With ωB97M-V//ωB97X-D3(BJ), we obtain for the gas-phase reaction MoFCl⁻ → MoCl + F⁻ (remark: not checked against measurements) a D(0 K) of 3.61 eV.
Calculations on a neutral B atom on Al's site in clean AlN(0001)-2×2 with Al adatoms (1.00 nm² cell) with rev-vdW-DF2//r2SCAN+rVV10 (remark: r2SCAN+rVV10 missed its lab check) yield a segregation energy from the fifth atomic layer to an adatom's place (negative if favourable) of -1.25 eV, a segregation energy from the fifth atomic layer to the top atomic layer (a site that bears an adatom) (negative if favourable) of -0.60 eV, a segregation energy from the fifth atomic layer to the top atomic layer (a threefold site) (negative if favourable) of -0.86 eV and an energy change on moving the solute from the fifth to the third atomic layer (negative if favourable) of -0.12 eV.
Calculations on the reaction Ru(CO)5(g) + 2 [Al(CH3)2Cl]2(g) → RuAl2(s) + 2 Al(CH3)Cl2(g) + 5 CO(g) + 6 CH3(g) with ωB97M-V with measured sublimation enthalpies and rev-vdW-DF2's formation energy of the solid (remark: this method missed its lab check) yield a ΔH(298 K) of reaction of 13.04 eV.
Calculations on the etch step (*Si)SiCl3 → *SiCl + SiCl2(g) (SiCl2 leaving; once the site has reacted with 2 HCl) on Si(111) with one H on each top Si atom (surface area of 1.15 nm² per cell) with r2SCAN+rVV10 (remark: this method missed its lab check on barriers) yield a barrier height of 1.82 eV, a reverse barrier height referenced to the adsorbed products of 0.34 eV and an effective activation energy E$_{a}$,eff (largest uphill climb from any state to a later one, desorption included) of 1.82 eV.
With r2SCAN+rVV10, we obtain for a C atom (bonded to H, C and S, and to Ni of the surface) of intact adsorbed thiophene on clean NiSi(010) surface (indexed in Pnma with b as the shortest axis) (surface coverage 0.89 nm⁻²) (remark: the thin slab distorts; the surface is metastable, as it has a lower form) a carbon–hydrogen bond length of 1.08 Å, an interatomic distance between bonded C atoms of 1.39 Å, a carbon–sulfur bond length of 1.78 Å, a distance from adsorbate C to the bonded surface Ni atom of 2.10 Å and a height relative to the topmost heavy atom of the surface before adsorption of 2.1 Å.
Calculations on the gas-phase dissociative ionization e⁻ + SiFCl → SiCl + F⁺ + 2 e⁻ with r2SCAN-D4//ωB97X-D3(BJ) (remark: not checked against measurements) yield a thermochemical onset at 0 K of 23.77 eV.
With PBEsol + Kubo-Greenwood, we obtain for random substitution of carbon by oxygen in tantalum monocarbide (Fm$\bar{3}$m, #225) (2.9 defects per 100 lattice sites, i.e. 6% of the C sublattice, static lattice, directionally averaged) (remark: not checked against measurements) a residual resistivity ρ$_{0}$ of 30.1 uOhm cm and a specific residual resistivity of the defects ρ$_{0}$/c of 10 μΩ cm per % of sites.
Calculations on a Ga atom (neighbours O at 1.80, 1.84 and 1.93 Å; H at 1.58 Å; nearest metal Zn at 2.95 Å; 1.58 Å from the defect) at an O vacancy holding one H (charge +1; as H on metal; the missing O was bonded to 1 In, 1 Ga and 2 Zn; nearest metals Ga at 1.7 Å, Zn at 2.1 Å, In at 2.5 Å, Zn at 2.8 Å and Zn at 3.5 Å) in non-crystalline In–Ga–Zn oxide with [In]:[Ga]:[Zn] = 4:2:3 with LAK ΔSCF on r2SCAN geometries (remark: not checked against measurements; a learned potential made the glass; without the cell's charged background, about 0.2 eV higher per unit of positive charge) yield a Ga 2p core-level shift (CLS) from the mean Ga binding energy in the pristine film of 0.38 eV.
With PBEsol + Boltzmann transport, we obtain for fcc Rh(111) roughened by a half-monolayer strip of its own atoms between two straight steps (neighbouring steps ca. 14.0 Å apart, surface area 75 Å² per cell) (remark: the same calculation in r2SCAN missed its lab check) a diffusivity of surface scattering, 1 - p (0 if perfectly specular) of 0.808, a ⟨Δρ·d⟩ per surface, average over current directions, thick film of 4.22 μΩ cm nm, a surface-induced resistivity increment times thickness, Δρ$_{s}$·d, per surface (thick film, step-parallel transport along [10$\bar{1}$]) of 3.69 μΩ cm nm and a Δρ·d per surface (thick-film limit, current along [1$\bar{2}$1], across the steps) of 4.76 μΩ cm nm.
Calculations on gaseous As(NMe2)2 (name: bis(dimethylamido)arsenic) with B2GP-PLYP-D3(BJ)//ωB97X-D3(BJ) (remark: not checked against measurements) yield a vertical ionization energy of 6.27 eV, an IP_ad of 5.73 eV, an electron affinity at the fixed neutral geometry of 0.29 eV, an AEA of 0.80 eV and a vertical detachment energy of the anion of 1.13 eV.
With harmonic transition-state theory on RPBE//rev-vdW-DF2, we obtain for the O-transfer step from adsorbed COOH to the Ru(0001) surface, COOH* → COH* + O* a log10(k$_{f}$/s⁻¹) at 200 °C of -0.3, a log10(k$_{f}$/s⁻¹) at 300 °C of 2.0, a log10(k$_{f}$/s⁻¹) at 400 °C of 3.6 and a log10 k$_{b}$ (s⁻¹ per site, unit coverages) at 300 °C of -3.7.
Calculations on substitutional Si on the Pb site in tetragonal lead titanium oxide (chemical potentials referenced to the elemental phases) with r2SCAN with HSE06 band edges (remark: not checked against measurements) yield a formation energy with the Fermi level at midgap of -1.36 eV and a most stable charge state with the Fermi level at midgap of 2 e.